Simulation summary

At the DFT-r2SCAN level, the perfect screw dislocation in AlAs in F-43m (Burgers vector 1/2⟨110⟩, line along ⟨110⟩, core structure: shuffle set, in the middle of a six-membered ring, dipole array with cores 20 Å apart) (remark: the same calculation in HSE06 missed its lab check) shows an E_HOMO − E_VBM(bulk), with bulk Eg = 1.81 eV of 0.25 eV and an energy of the lowest empty state with respect to the top of the bulk valence band, at a bulk energy gap of 1.81 eV of 1.66 eV. According to dielectric-dependent r2SCAN hybrid on r2SCAN geometries, the undissociated 60° dislocation in zinc monoselenide (ZnSe) in #216 (b = 1/2⟨110⟩, ξ ∥ ⟨110⟩, (111) glide plane, most favourable core geometry identified, periodic array of dipoles with cores spaced 19 Å) (remark: the same calculation in HSE06 missed its lab check; the cell has little or no gap, so it may not be converged) has a HOMO position above bulk Ev, both cores considered, bulk bandgap 2.83 eV of 0.53 eV and an energy of the lowest empty state with respect to the top of the bulk valence band, taken over both cores, at a bulk energy gap of 2.83 eV of 0.82 eV. According to DFT-r2SCAN, the 30° Shockley partial dislocation in boron monoarsenide (BAs) in #216 (Burgers vector 1/6⟨112⟩, line along ⟨110⟩, glide plane (111), core structure: shuffle set, without the glide set's core column, dipole array with cores 16 Å apart) (remark: the same calculation in HSE06 missed its lab check) has a HOMO position above bulk Ev, both cores considered, bulk bandgap 1.4 eV of 0.25 eV and an energy of the lowest empty state with respect to the top of the bulk valence band, taken over both cores, at a bulk energy gap of 1.4 eV of 0.44 eV. At the DFT-r2SCAN level, the screw-oriented perfect dislocation in aluminium antimonide (AlSb) in #216 (Burgers vector 1/2⟨110⟩, line along ⟨110⟩, core structure: glide set, reconstructed with a double period, dipole array with cores 21 Å apart) (remark: the same calculation in HSE06 missed its lab check) shows an E_HOMO − E_VBM(bulk), with bulk Eg = 1.52 eV of 0.19 eV and an energy of the lowest empty state with respect to the top of the bulk valence band, at a bulk energy gap of 1.52 eV of 0.94 eV. According to DFT-r2SCAN, the interstitial-type Frank partial dislocation in gallium monophosphide (GaP) in #216 (partial with b = 1/3⟨111⟩ bounding a (111) stacking fault, ξ ∥ ⟨110⟩, lowest-energy core of those found, dipole supercell with cores 19 Å apart) (remark: the same calculation in HSE06 missed its lab check; the cell has little or no gap, so it may not be converged; bands overlap or are partly filled) has a HOMO position above bulk Ev, both cores considered, bulk bandgap 1.85 eV of 0.76 eV and an energy of the lowest empty state with respect to the top of the bulk valence band, taken over both cores, at a bulk energy gap of 1.85 eV of 0.80 eV. At the DFT-r2SCAN level, the 30° Shockley partial dislocation in gallium(III) antimonide (GaSb) in #216 (Burgers vector 1/6⟨112⟩, line along ⟨110⟩, glide plane (111), core structure: glide set, with its core atoms paired along the line, dipole array with cores 21 Å apart) (remark: the same calculation in HSE06 missed its lab check) shows a HOMO position above bulk Ev, both cores considered, bulk bandgap 0.42 eV of 0.08 eV and an energy of the lowest empty state with respect to the top of the bulk valence band, taken over both cores, at a bulk energy gap of 0.42 eV of 0.36 eV. According to dielectric-dependent r2SCAN hybrid on r2SCAN geometries, the 30° Shockley partial dislocation on the basal plane in aluminium nitride (AlN) in #186 (Burgers vector 1/3⟨1-100⟩, line along ⟨11-20⟩, glide plane (0001), core structure: shuffle set, without the glide set's core column, dipole array with cores 14 Å apart) (remark: the same calculation in HSE06 missed its lab check) has a HOMO position above bulk Ev, both cores considered, bulk bandgap 6.64 eV of 1.43 eV and an energy of the lowest empty state with respect to the top of the bulk valence band, taken over both cores, at a bulk energy gap of 6.64 eV of 3.31 eV. According to dielectric-dependent r2SCAN hybrid on r2SCAN geometries, the interstitial-type Frank partial dislocation in elemental silicon (Si) in #227 (Burgers vector 1/3⟨111⟩, line along ⟨110⟩, fault plane (111), core structure: 5/7 ring, with every atom fourfold, dipole array with cores 19 Å apart) (remark: the same calculation in HSE06 missed its lab check) has an E_HOMO − E_VBM(bulk), with bulk Eg = 1.14 eV of 0.18 eV and an energy of the lowest empty state with respect to the top of the bulk valence band, at a bulk energy gap of 1.14 eV of 0.78 eV. At the HSE06 on r2SCAN geometries level, the screw-oriented perfect dislocation in indium monophosphide (InP) in #216 (Burgers vector 1/2⟨110⟩, line along ⟨110⟩, core structure: glide set, reconstructed with a double period, dipole array with cores 20 Å apart) (remark: this method missed its lab check) shows an E_HOMO − E_VBM(bulk), with bulk Eg = 1.36 eV of 0.14 eV and an energy of the lowest empty state with respect to the top of the bulk valence band, at a bulk energy gap of 1.36 eV of 1.25 eV. At the HSE06 on r2SCAN geometries level, the basal 30° Shockley partial in SiC in P63mc (4H polytype, Burgers vector 1/3⟨1-100⟩, line along ⟨11-20⟩, glide plane (0001), core structure: glide set, with its core atoms paired along the line, dipole array with cores 17 Å apart) (remark: this method missed its lab check; may be wrong, to judge by measurements) shows a HOMO position above bulk Ev, both cores considered, bulk bandgap 3.14 eV of 0.46 eV and an energy of the lowest empty state with respect to the top of the bulk valence band, taken over both cores, at a bulk energy gap of 3.14 eV of 2.96 eV. According to HSE06 on r2SCAN geometries, the 30° Shockley partial dislocation in carbon (C) in #227 (Burgers vector 1/6⟨112⟩, line along ⟨110⟩, glide plane (111), core structure: glide set, with its core atoms paired along the line, dipole array with cores 11 Å apart) (remark: this method missed its lab check) has an E_HOMO − E_VBM(bulk), with bulk Eg = 5.29 eV of 0.07 eV and an energy of the lowest empty state with respect to the top of the bulk valence band, at a bulk energy gap of 5.29 eV of 5.12 eV. At the HSE06 on r2SCAN geometries level, the interstitial-type Frank partial dislocation in boron monophosphide (BP) in #216 (partial with b = 1/3⟨111⟩ bounding a (111) stacking fault, ξ ∥ ⟨110⟩, lowest-energy core of those found, dipole supercell with cores 16 Å apart) (remark: this method missed its lab check; the cell has little or no gap, so it may not be converged) shows a HOMO position above bulk Ev, both cores considered, bulk bandgap 1.96 eV of 1.24 eV and an energy of the lowest empty state with respect to the top of the bulk valence band, taken over both cores, at a bulk energy gap of 1.96 eV of 1.46 eV.